Simulation summary

Formula & Case & Method & Remark & Result \\
\hline
zinc-blende aluminum arsenide & substitutional copper on the aluminum site, charge -2, atom: As with 1 Cu at 2.39 Å and 3 Al at 2.41 Å, 2.4 Å from the defect & HSE06 ΔSCF on r2SCAN geometries & such values missed their lab check; one k-point can split like atoms by about 0.3 eV & core-level As 3d binding-energy shift (relative to the perfect crystal) -1.21 eV \\
perovskite-phase BaZrO$_{3}$ with In occupying 1 of the Zr sites and F occupying 1 of the O sites in 8 formula units & lowest arrangement found, stress-free, space group Pm, pseudocubic axes a ≤ b ≤ c & PBEsol & not checked against measurements; the cell is polar, so this may be a frozen ferroelectric's response; its symmetry isn't settled; includes local shifts around the defects & ionic polarization from formal charges 1.7 μC/cm² \\
Zr–O bond cleavage in Zr(OH)$_{2}$F-OZr(OH)$_{3}$ (a cluster model of ZrO$_{2}$) by HF together with H$_{3}$O⁺ in aqueous solution & 3 further explicit waters, etchant at 1 mol/L, its parts already together, a path on which the metal first binds the new group & PBE0-D3(BJ)/SMD//B3LYP-D4 & this method missed its lab check; includes the metal's uptake of water; the metal may hold too few waters; forms with a further bridge, which can be much lower, were left out & Gibbs energy of the product complex relative to the separated reactants (25 °C) -128.6 kJ/mol \\
gaseous tBuNHNH2 & name: tert-butylhydrazine & G0W0@ωB97X-D3(BJ)//ωB97X-D3(BJ) & - & binding energy of occupied level 7 (counted from the highest, with levels of like energy grouped) 13.6 eV; binding energy of occupied level 8 (counted from the highest, with levels of like energy grouped) 14.7 eV; binding energy of occupied level 9 (counted from the highest, with levels of like energy grouped) 15.1 eV; binding energy of occupied level 10 (counted from the highest, with levels of like energy grouped) 15.9 eV; binding energy of occupied level 11 (counted from the highest, with levels of like energy grouped) 16.8 eV; binding energy of occupied level 12 (counted from the highest, with levels of like energy grouped) 17.3 eV \\
C on O's site with added H near the interface of amorphous HfO2 on amorphous In3GaZn2O8 & 2.5 Å into the amorphous In3GaZn2O8 from interface 1 & HSE06 & one site in one model; the passivant doesn't stay bonded at the defect; its depth differs with its charge & net spin moment (charge state +5) 0.00 μB \\
the reaction RhH(PF3)4* → RhH(PF3)3* + PF3* on Rh(111) precovered with 5.7 NH per nm² & 1.57 nm² cell & rev-vdW-DF2 & this method missed its lab check on clean surfaces' barriers; an adsorbed state may be short-lived & activation barrier from the adsorbed reactant 0.15 eV \\
a-InGaZnO (In:Ga:Zn = 2:1:2) & O atom (bonded to 1 In and 2 Zn at 1.93 to 2.10 Å), defect-free, quenched sample 7 & HSE06 on r2SCAN geometries & such values missed their lab check; a learned potential made the glass & quadrupole coupling C_Q of ¹⁷O -1.71 MHz \\
polar orthorhombic (Pca21) HfO2 with Lu on 6.25% of the cation sites and compensating vacancies on 1.56% of the O sites & (111) film at +2% biaxial strain, one quasi-random Hf30Lu2O63 cell, uniform polarization reversal with the polar and spacer layers swapping roles & r2SCAN+rVV10 & - & mean travel of the anions relative to the cations 0.487 Å; effective charge of an anion over its travel -1.93 e \\
vacancy-compensated Mg-doped wurtzite AlN (Mg on 12.5% of cation sites, vacancies on 4.17% of N sites) & stress-free, one quasi-random Al42Mg6N46 cell, uniform polarization reversal through the layered hexagonal structure & r2SCAN & the same calculation in r2SCAN+rVV10 missed its lab check; real films switch at far lower fields & intrinsic coercive field from the path's steepest slope (forward) 23.8 MV/cm; intrinsic coercive field from the path's steepest slope (backward) 23.7 MV/cm \\
α-cristobalite SiO$_{2}$(101) slab with single (Q3) silanols at a coverage of 4.9 nm⁻² & O atom (in C5H15N2O3Sn; bonded to 2 O) of the adsorbed product of the step O-SnMe(NMe2)2* + O3 → O-Sn(NMe2)2(OOOMe)* (earlier: SnMe(NMe2)3 binds at O-H and loses NMe2 as HNMe2), coverage 0.61 per nm² & r2SCAN on r2SCAN+rVV10 geometries & the product may have lower forms; less sure, as electrons probably drifted into a level that the hole pulls down & Bader charge of O (with the core hole, counting its charge) 0.02 e; adsorbate's gain of Bader electrons with the core hole (which overstates the charge transfer) 0.11 \\
reaction of HCl with In(OH)F(H$_{2}$O)–NHIn(OH)$_{2}$(H$_{2}$O) (model compound for InN) that cleaves the In–N linkage in aqueous solution & 3 further explicit waters, etchant at 1 mol/L, its parts already together, a path on which the metal first binds the new group & LC-ωPBE-D3(BJ)/SMD//B3LYP-D4 & this method missed its lab check; the change with temperature is unreliable; the metal has fewer neighbors than in many solids, so may react far more easily than its film; the metal may hold too few waters; ωB97M-V's barriers on metals are below measured ones; forms with a further bridge, which can be much lower, were left out & log10 of the Eyring rate per bond in s⁻¹ (80 °C, 1 mol/L of preassociated etchant) 2.8 \\
amorphous Ga-Zn mixed oxide with a molar Ga-to-Zn ratio of 1:5 & Zn atom (bonded to 5 O at 1.94 to 2.35 Å), defect-free, quenched sample 4 & HSE06 on r2SCAN geometries & such values missed their lab check; a learned potential made the glass & quadrupole coupling C_Q of ⁶⁷Zn 18.7 MHz \\